HSE06 run on Y3PtAl3Si2 [P-62m], (10-10) facet, d_slab = 17.8 Å (remark: doubtful: it includes the strain energy of another functional's geometry) finished: surface energy per unit area = 1.18 J/m2
HISS run on VNi2Zn [P4/mmm], (110) facet, d_slab = 5.4 Å (remark: doubtful: it includes the strain energy of another functional's geometry) finished: surface energy per unit area = 2.22 J/m2
PBEsol+SOC run on Co2Ni [I4_1/amd], (001) facet, d_slab = 5.2 Å finished: surface energy per unit area = 2.83 J/m2
PBEsol run on Y3Cu2 [Cmmm], (110) facet, d_slab = 12.7 Å finished: surface energy per unit area = 1.31 J/m2
PET-OMat-S (machine-learned potential) run on LaFeCN [P4/nmm], (100) facet, d_slab = 9.0 Å finished: surface energy per unit area = 1.49 J/m2
r²SCAN run on LaCoN3 [P-1], (100) facet, d_slab = 16.2 Å finished: surface energy per unit area = 0.67 J/m2
PET-OMAD-S (machine-learned potential) run on CdSn4Te5 [I4/m], (100) facet, d_slab = 19.7 Å finished: surface energy per unit area = 0.29 J/m2
r²SCAN run on Ti2Mo3Si3 [Ibam], (010) facet, d_slab = 9.7 Å finished: surface energy per unit area = 2.61 J/m2
MACE-MPA-0+D3(BJ) (machine-learned potential) run on SmRhO3 [Pnma], (001) surface, 8.0 Å film finished: surface energy per unit area = 1.70 J/m2
optB88-vdW run on AgAlSe2 [P3m1], (11-20) surface, 5.6 Å film (remark: doubtful: it includes the strain energy of another functional's geometry) finished: surface energy per unit area = 0.54 J/m2
HSE06 run on IrCo [I4_1/amd], (001) facet, d_slab = 7.4 Å (remark: doubtful: it includes the strain energy of another functional's geometry) finished: surface energy per unit area = 2.40 J/m2
r2SCAN+D3(BJ)-ATM run on Mg2PdSn2 [I4_1/amd], (001) facet, d_slab = 4.9 Å finished: surface energy per unit area = 0.92 J/m2
r2SCAN+D4 run on Rb2NaAs [P6_3/mmc], (10-10) facet, d_slab = 9.3 Å (remark: doubtful: it includes the strain energy of another functional's geometry) finished: surface energy per unit area = 0.38 J/m2
HSE06 run on MgZn3Te4 [P3m1], (11-20) facet, d_slab = 8.7 Å finished: surface energy per unit area = 0.24 J/m2
PBEsol run on Ta2WMo6 [C2/m], (100) facet, d_slab = 12.2 Å finished: surface energy per unit area = 3.40 J/m2
HSE06 run on Sc3SeS2 [Immm], (001) facet, d_slab = 11.1 Å (remark: doubtful: it includes the strain energy of another functional's geometry) finished: surface energy per unit area = 1.17 J/m2